With DFT-PBEsol, we obtain for Al2GaLu (P4/mmm) a phonon-limited resistivity at 300 K along the best direction of 8.72 μΩ cm, a ratio of the highest to the lowest resistivity by direction of 1.12, a phonon-limited resistivity at 77 K by Ziman's formula of 1.30 μΩ cm, a rise of the phonon-limited resistivity with temperature at 300 K of 0.37 % per K, a Drude lifetime of the electrons at 300 K of 12.8 fs and a plasma energy in PBEsol of 6.39 eV.